Calculated properties

At the RPBE level, gamma′-Fe$_4$C (Pm-3m, #221) (uniaxial [111] strain of -1.5%) shows a density of states within about 0.2 eV of the Fermi level of 1.061 states/eV per atom, a spin polarisation near the Fermi level of -68.77 % and a largest spin moment on one atom of 3.056 μB.
According to MS2, tetragonal NaLiHgTe$_2$ (P-4m2, #115) has a computed smallest direct gap of 0.711 eV.